Simulation summary

PBEsol on HSE06 geometries run on low quartz (silica), point defect Os_Si, charge -1, spin 3/2, about C2 symmetry, nucleus: O with 1 Si at 1.60 Å and 1 Os at 1.94 Å, 1.94 Å from the atom with the most spin, mean of 2 alike (remark: the sign means little, as η is near 1) finished: CQ(¹⁷O) = -3.65 MHz
r²SCAN+rVV10 run on vacuum-separated HfO2 (001) slab containing 2 cation planes and constructed from the tetragonal structure (space group P42/nmc), indices for (a, b, c) = (3.6, 3.6, 5.2) Å, 2 H2O(ads) per 25 Å² on each side (remark: not checked against measurements; it may have no barrier to the lower form; sensitive to the arrangement of H; only metastable; the k-mesh can miss a band edge) finished: higher of the two faces' vacuum levels minus the valence band edge energy = 5.61 eV, ionization energy of the surface with the lower vacuum level = 5.12 eV, electron affinity referenced to the higher of the slab's two vacuum levels = 1.19 eV, depth of the conduction band minimum below the lower of the two surface vacuum levels = 0.70 eV, theoretical bandgap (counting any surface states) = 4.42 eV